We ran PBE+D3(BJ) on antifluorite Rb2S [Fm-3m] (-0.8% biaxial strain in the (001) plane) (remark: doubtful) and found that its hole conductivity effective mass (directional harmonic mean) is 3.771 m_e.